harmonic transition-state theory on RPBE//rev-vdW-DF2 gives the reaction Ni(CH3N(CH3)CH2CHN(CH3)CH3)Cl2* → NiCl2* + CH3N(CH3)CH2CHN(CH3)CH3* on Al/Ni-terminated NiAl(110) a log10 k_f(200 °C) in s⁻¹ of 13.0, a log10 k_f(300 °C) in s⁻¹ of 13.1, a log10 k_f(400 °C) in s⁻¹ of 13.1 and a lg(k_rev/s⁻¹) at 300 °C, site-normalised, unit coverages of 10.9.

PBEsol on HSE06 geometries predicts that a N-vacancy complex in Ge (at the measured lattice, charge 0, spin 1/2, about Cs symmetry, nucleus: Ge with 4 Ge at 2.44 to 2.48 Å, 5.86 Å from the atom with the most spin, mean of 2 alike) (remark: probably depends on the cell's size; sensitive to the k-mesh; rough, as it's sensitive to the k-mesh; the isotropic part lacks core polarization) has an a_iso(⁷³Ge) of -7.51 MHz and a ⁷³Ge dipolar hyperfine constant T (A∥ = a_iso + 2T) of -2.01 MHz.

LAK on r2SCAN geometries predicts that Zn2SnO4 (P4122) with W at 1.5×10²¹ cm⁻³ on 6.25% of Zn sites (neutral dopant in a periodic supercell, site coordinated by 6 O, undoped r2SCAN lattice parameters, site symmetry 2, without SOC) (remark: not checked against measurements) has a total moment μ_tot per dopant of 3.03 μ_B, an atom-resolved magnetic moment M(W) of 2.32 μ_B and a contribution of W's neighbours to the magnetic moment of 0.14 μ_B.

r2SCAN on HSE06 geometries gives C on O's site next to Ca on Al's site in α-Al2O3 (space group R-3c) (charge -1, spin 1, about C1 symmetry, nucleus: Al with 5 O at 1.87 to 2.03 Å and 1 C at 1.91 Å, 1.91 Å from the atom with the most spin) (remark: the isotropic part lacks core polarization) an isotropic hyperfine parameter a for ²⁷Al of -37.1 MHz and a b(²⁷Al) = (A_∥ − A_iso)/2 of 0.88 MHz.

LAK on r2SCAN geometries gives a Ga atom (bonded to 4 O; 2.47 Å from the defect) at an O vacancy holding two H (charge +2; as one H on metal and a hydroxyl; the missing O was bonded to 4 Zn; nearest metals Zn at 1.9 Å, Zn at 1.9 Å, Zn at 2.0 Å, Zn at 2.0 Å and Ga at 3.6 Å) in amorphous In-Ga-Zn oxide (In:Ga:Zn = 5:1:6) (remark: such values missed their lab check; a learned potential made the glass) a ⁷¹Ga quadrupolar coupling constant C_Q of -11.8 MHz.

harmonic transition-state theory on RPBE//rev-vdW-DF2 gives I loss from adsorbed CH3CH2I to give C2H5* and I* on Ru(0001) after preadsorption of 1.9 C5H5 per nm² (lateral cell area: 1.59 nm²) (remark: further bonds break past the saddle) a log10 k_f(200 °C) in s⁻¹ of 11.9, a log10 k_f(300 °C) in s⁻¹ of 12.1, a log10 k_f(400 °C) in s⁻¹ of 12.2 and a lg(k_rev/s⁻¹) at 300 °C, site-normalised, unit coverages of 2.5.

DD-r2SCAN gives a pair made of a Zn-on-In substitution and a N-on-O substitution in c-In2O3 (most stable geometry for each charge state) (remark: the supercell may bias an open shell's anisotropy; not checked against measurements) a lowest eigenvalue of the elastic dipole tensor in charge state +3, with the Fermi level at the VBM (positive for lattice expansion) of 7.7 eV, an intermediate principal double-force moment of the defect (elastic dipole, positive = expansive), charge +3, Fermi level at the top of the valence band of 10.9 eV and a largest principal value of the elastic dipole tensor in charge state +3 with the Fermi level at the VBM (positive for lattice expansion) of 16.5 eV.

optB86b-vdW on r2SCAN geometries gives an Ag-on-Nb substitution in NbN (space group P-6m2, hexagonal) (chemical-potential range limited by precipitation of the pure elements or by vacancies forming spontaneously, without other compounds as competing phases) (remark: not checked against measurements) an Ag impurity formation energy in the Nb-rich limit, referenced to bulk Ag of 4.94 eV and an Ag impurity formation energy in the N-rich limit, referenced to bulk Ag of 2.27 eV.

r2SCAN predicts that t-ZrO2:Sr (P42/nmc) with 6.25% Sr on the cation sublattice and 3.12% charge-compensating V_O on the O sublattice (polar-phase (111) in-plane lattice, ε_∥ = 0%, this phase in its lowest-energy epitaxial orientation, single quasirandom Zr30Sr2O62 supercell) (remark: the same calculation in r2SCAN+rVV10 missed its lab check) has an energy referenced to the polar Pca21 film of -4.0 meV per formula unit.

DD-RSH-CAM predicts that a Zr-on-Mg substitution in ordered Mg0.25Zn0.75Se (space group P-43m, cubic) (chemically ordered alloy) has a d_min(Zr–Se), q = +2 of 2.52 Å, an off-center displacement of Zr (charge state +2) of 0.01 Å, a d_min(Zr–Se), q = 0 of 2.65 Å and an off-center displacement of Zr (charge state 0) of 0.01 Å.

r2SCAN predicts that a pair made of Te on a lattice site and N on a lattice site in Si (most stable geometry for each charge state) has a defect relaxation volume in charge state +1 at E_F = E_VBM of -9.0 Å³, a charge-state +1 relaxation volume, Fermi level pinned to the conduction band edge of -11.8 Å³, a strain derivative of the defect formation energy, dE_f/dε, for biaxial tension in the (001) plane, q = +1, E_F at the VBM of 69 meV/%, a minimum ∂E_form/∂ε over orientations, uniaxial tension along [110] with lateral relaxation, charge state +1, Fermi level at E_v of -45 meV/% and a formation energy change per unit tensile strain under [110] uniaxial stress, highest value over orientations, q = +1, E_F at the valence band maximum of 110 meV/%.

r2SCAN predicts that Si3Ge (P-4m2) with B on 1.04% of the Si sites (3.8×10²⁰ cm⁻³) (ordered alloy, periodic array of neutral dopants, site beside 4 Si, at the undoped r2SCAN lattice, site symmetry -42m, no spin-orbit coupling) (remark: not checked against measurements; another form is close in energy, and other methods may prefer it) has a number of valence-band holes per acceptor of 1.

r2SCAN+rVV10 gives a B atom (bonded to 3 Cl, and to O of the surface) of intact adsorbed BCl3 on aminated monoclinic HfO2(001) slab with 3.8 NH2 and 3.8 OH per nm², both in bridge sites (surface coverage 0.95 nm⁻²) (remark: the surface is metastable, as it has a lower form) a shortest B–Cl bond length of 1.85 Å, a maximum bond distance r_max(B–Cl) of 1.95 Å, a B–O(surf) bond length of 1.41 Å and a vertical position with respect to the top non-H surface atom prior to adsorption of 1.2 Å.

transition-state theory with Eckart tunneling on PBE0-D3(BJ)//ωB97X-D3(BJ) gives the gas-phase protolysis Hf(N(CH3)2)4 + (CH3)3CNH2 → Hf((CH3)3CNH)(N(CH3)2)3 + HN(CH3)2 (remark: the same calculation in ωB97M-V missed its lab check on rates) a log10(k_∞/cm³ molecule⁻¹ s⁻¹) at 100 °C of -16.8, a log10(k_∞/cm³ molecule⁻¹ s⁻¹) at 200 °C of -16.6, a log10(k_∞/cm³ molecule⁻¹ s⁻¹) at 300 °C of -16.5 and a log10(k_∞/cm³ molecule⁻¹ s⁻¹) at 400 °C of -16.3.

r2SCAN ΔSCF on r2SCAN+rVV10 geometries predicts that a C atom (bonded to H and 2 C, and to Ta of the surface) of intact adsorbed pyridine on Ta(110) (clean surface) (surface coverage 0.81 nm⁻²) (remark: its lab check passed, but had no case like this) has a C 1s core-level binding energy relative to E_F (calibrated against one experimental peak) of 284.55 eV.

optB88-vdW//rev-vdW-DF2 gives Si2Cl6 adsorbed on Si-terminated Mo3Si(110) precovered with 3.0 CO per nm² (1.35 nm² cell) (remark: the same calculation in rev-vdW-DF2 missed its lab check on clean surfaces; it binds differently on the clean surface) a change in adsorption energy relative to the clean surface (positive = weaker binding) of -0.11 eV.

HSE06 at r2SCAN's lattice predicts that Si on Zr's site next to interstitial O in monoclinic ZrO2 (space group P21/c) (charge -2, at a 3-fold site of O, C1 symmetry, local vibrational mode: the highest of 3, mainly a stretch of O-Si) (remark: its lab check passed, but had no case like this) has a harmonic frequency calculated in the 72-atom host supercell with one k-point of 992 cm^-1.

rev-vdW-DF2 predicts that the splitting of surface-bound HCOOH into surface-bound COOH and one H adatom on Mo(321) with C6H5C2H5 preadsorbed at an areal density of 1.2 nm⁻² (1.67 nm² cell, PhEt: ethylbenzene) (remark: this method missed its lab check on clean surfaces' barriers; any barrier to entering the layer is left out) has a transition-state level on the energy profile, with the gas-phase reactant as zero of -1.46 eV.

RPBE//r2SCAN+rVV10 predicts that the ligand transfer F* + CH3COCl → Cl* + CH3COF, which hands Cl to a top Li atom (originally bonded to 5 F) on (100) surface of LiF (A = 1.18 nm² per surface cell) (remark: not checked against measurements) has a pre-reaction adsorption energy, negative for a bound state of 0.23 eV, an energy of the separated products relative to the separated reactants of 0.33 eV, an energy of the adsorbed products relative to the separated reactants, before desorption of 0.34 eV and an E_des of the gaseous product of -0.01 eV.

r2SCAN ΔSCF predicts that an O atom (bonded to 1 Al at 1.82 Å, 1 Hf at 2.05 Å and 1 W at 2.12 Å; bonded to the added Al; 1.3 Å outside the electrode's outer plane) at Al on W's site (in the electrode's outer plane) in a stack of amorphous HfO2 capacitor with W(110) electrodes and 6.2 excess O atoms per nm² (remark: atoms' shifts narrowly missed their lab check; one small model of the interface; the stack has a lower, rebuilt form; the oxide's binding energies are probably too high) has an O 1s BE (vs. E_F, calibrated to one measured line) of 530.53 eV.

rev-vdW-DF2//r2SCAN+rVV10 predicts that the etch step *Mg + *OH + HBr(g) → *Mg-Br + H2O(g) (HBr turning OH into H2O; once the site has reacted with 1 HBr) on bare MgO(100) (1.41 nm² cell) (remark: not checked against measurements; a barrierless path may exist; a higher saddle may lie on the way; includes a rearrangement after desorption) has an overall activation energy (maximum energy rise from any state to any later state, desorption included) of 1.20 eV.

r2SCAN+rVV10 gives the reaction Si-O + H2S → Si-SH + H-O of one molecule with one Si-O bond in borophosphosilicate glass (BPSG) with 3 B and 2 P atoms per 14 Si atoms (Si28B6P4O75 cell) (at one 1.6 Å bond picked for a low product, with the attacked Si bonded to 4 O, and the leaving O to 1 B and 1 Si at an angle of 140° to the bond, before the molecule comes) (remark: the glass is a bond-switching model) a net charge on the attacked Si by Bader partitioning of 3.28 e and a partial charge (Bader) on the leaving O of -1.62 e.

RPBE gives an isolated W adatom on Cu(100) whose top layer contains Co at a fraction of 1/4 (remark: the same calculation in r2SCAN+rVV10 missed its lab check on metal adatoms; the adatom is metastable, as it's lower once it enters or rearranges the surface; functionals disagree on its spin; the added element's arrangement is assumed) a ΔE_ads from the free atom (negative = exothermic) of -4.087 eV.

LAK on r2SCAN geometries gives an O atom (bonded to 1 In and 3 Zn; 2.40 Å from the defect) at interstitial H (charge -1; as H on metal; nearest metals Zn at 1.6 Å, Zn at 1.8 Å, Zn at 2.2 Å, Zn at 3.3 Å and Zn at 3.3 Å) in amorphous ternary oxide containing indium and zinc in a mole ratio of 1 to 5 (remark: such values missed their lab check; a learned potential made the glass; usually not the lowest form at this charge; includes a lasting rearrangement of the glass) a ¹⁷O quadrupolar coupling constant C_Q of 2.34 MHz.

one-shot HSE06 on r2SCAN+rVV10 orbitals and geometries gives a (0001)-cut slab of B4 (wurtzite, P63mc) ZnO with 7 cationic layers and vacuum on both sides (2×2 cell of 36 Å², terminated by 2 OH⁻ (positive face) and 2 H⁺ (negative face), with 1 Zn replaced by Be in the surface cation layer at the positive face) (remark: not checked against measurements) a solution energy (taking up wurtzite BeO and giving off wurtzite ZnO) of 0.463 eV per Be.

r2SCAN gives a freestanding 1.7 nm (100) film of AuAl2 (space group Fm-3m, cubic) (11-layer slab, Al-terminated on both sides) a geometry-optimised interlayer separation (layers 1 and 2 from the top) of 1.474 Å, a geometry-optimised interlayer separation (layers 2 and 3 from the top) of 1.505 Å and a geometry-optimised interlayer separation (layers 3 and 4 from the top) of 1.504 Å.

r2SCAN on a learned potential's geometries predicts that one additional N atom incorporated in an amorphous Ta75Si25 matrix (averaged over the simulated samples) (remark: a learned potential made the glass) has an average site-to-site jump length along the minimum-barrier percolating pathway of 1.5 Å.

r2SCAN+rVV10 gives planar-constrained hexagonal h-GaN with 16.7% of the cations replaced by Mg and 16.7% by Si (in-plane cell vectors of the wurtzite phase's (0001) plane scaled by 0% biaxial strain, one special quasi-random Ga32Mg8Si8N48 cell) a mean Bader net atomic charge on gallium of 1.69 e, a mean Bader net atomic charge on magnesium of 1.70 e, a mean Bader net atomic charge on silicon of 3.14 e and a mean Bader net atomic charge on nitrogen of -1.94 e.

HSE06 gives Mg on Ba's site in rhombohedral BaTiO3 (space group R3m) (remark: the carriers may be the host's own; a charge may not be stable; a further charge may be stable) a highest stable charge state of 2 e.

optB88-vdW//rev-vdW-DF2 predicts that adsorbed CH on the mixed Ru/Si-terminated (110) surface of CsCl-type RuSi with a precoverage of 14.4 Si atoms per nm² (lateral cell area: 0.97 nm²) (remark: the same calculation in rev-vdW-DF2 missed its lab check on clean surfaces; the surface itself rearranges; an adsorbed state may be short-lived) has a reaction energy of formation from gaseous CH4 and gaseous H2 of 0.32 eV and a change in adsorption energy relative to the clean surface (positive = weaker binding) of -1.24 eV.

r2SCAN on HSE06 geometries gives interstitial Pt in 4H-SiC (space group P63mc) (4H polytype, charge -1, spin 1/2, about C1 symmetry, nucleus: C with 3 Si at 1.79 to 1.91 Å and 1 Pt at 2.02 Å, 2.39 Å from the atom with the most spin) (remark: in a test radical the isotropic part was over 25% off the all-electron value) a ¹³C Fermi contact term a of 33.2 MHz and an axial component b of the carbon-13 hyperfine tensor (A∥ = a + 2b) of 8.87 MHz.

harmonic transition-state theory on r2SCAN+rVV10//rev-vdW-DF2 gives cleavage of WO2Cl2* into WOCl2* + O* on a tetragonal WSi2(112) slab terminated by Si and pre-covered by 4.8 CH3 per nm² (lateral cell area: 1.24 nm²) (remark: the same calculation in rev-vdW-DF2 missed its lab check on clean surfaces' barriers; the surface itself rearranges; the layer rearranges into a higher form than its reference, and a lower one may exist; the saddle has no imaginary mode on a rigid slab; may be too fast, as any rise to the separated fragments isn't counted) a log10 k_f(200 °C) in s⁻¹ of 9.4, a log10 k_f(300 °C) in s⁻¹ of 9.9 and a log10 k_f(400 °C) in s⁻¹ of 10.3.